Simulation summary

With PBEsol ΔSCF on r2SCAN+rVV10 geometries, we obtain for a surface Si atom (bonded to H and 2 Si; level with the adsorbate-free surface's top heavy atom) beside adsorbed atomic F on Si(100)-(2×1), with one H on each dimer atom (coverage 0.85 per nm²) (remark: its lab check passed, but had no case like this; a bond of the surface opens) a Si 2p3/2 core ionization energy (relative to the vacuum level of the surface with no adsorbate, calibrated using one experimental peak) of 104.02 eV and a Si 2p3/2 chemical shift referenced to the substrate's own Si 2p3/2 line of 0.03 eV. With r2SCAN ΔSCF on r2SCAN+rVV10 geometries, we obtain for a surface Si atom (bonded to 2 Si and Ge, and to Cl of the adsorbate; 0.7 Å below the adsorbate-free surface's top heavy atom) beside intact adsorbed ZrCl4 on clean p(2×2)-reconstructed Si0.5Ge0.5(100) surface with asymmetric dimers (at a coverage of 0.82/nm²) (remark: its lab check passed, but had no case like this; one random arrangement of the alloy) a Si 2p3/2 core ionization energy (relative to the vacuum level of the surface with no adsorbate, calibrated using one experimental peak) of 104.88 eV, a Si 2p3/2 chemical shift referenced to the substrate's own Si 2p3/2 line of 0.67 eV, a Si 2p3/2 core-level shift excluding final-state screening, relative to the same line of the substrate of 0.56 eV and a final-state term of ΔE_B(Si 2p3/2) relative to the substrate peak of 0.11 eV. With PBEsol ΔSCF on r2SCAN+rVV10 geometries, we obtain for a Si atom (bonded to 3 H and N; one of 2 alike) of intact adsorbed trisilylamine on bare monoclinic ZrO2(-111) (coverage 0.75 per nm²) (remark: its lab check passed, but had no case like this; at best metastable, as a reacted form is lower) a Si 2p3/2 core ionization energy (relative to the vacuum level of the surface with no adsorbate, calibrated using one experimental peak) of 105.85 eV. Calculations on a Si atom (in Cl3Si; bonded to 3 Cl, and to O of the surface) of reacted SiCl4 (split into Cl3Si (on O) and Cl (on Hf)) on a-HfO2 (6.7 F/nm²) (at a coverage of 0.84/nm²) with PBEsol ΔSCF on r2SCAN+rVV10 geometries (remark: its lab check passed, but had no case like this; one small patch, and a learned potential made the glass; the surface is metastable, as it has a lower form; other products may be lower) yield a Si 2p3/2 core ionization energy (relative to the vacuum level of the surface with no adsorbate, calibrated using one experimental peak) of 108.78 eV. Calculations on a Si atom (in C3H9OSi; bonded to H, O and C, and to O of the surface) of the adsorbed product of the step O-H* + SiHMe(OEt)2 → O-SiHMe(OEt)* + EtOH on non-crystalline SiO2 carrying 4.1 OH per nm² of surface (at a coverage of 0.69/nm²) with PBEsol ΔSCF on r2SCAN+rVV10 geometries (remark: its lab check passed, but had no case like this; one small patch, and a learned potential made the glass; the surface is metastable, as it has a lower form; the product may have lower forms) yield a Si 2p3/2 core ionization energy (relative to the vacuum level of the surface with no adsorbate, calibrated using one experimental peak) of 107.38 eV and a Si 2p3/2 chemical shift referenced to the substrate's own Si 2p3/2 line of -1.20 eV.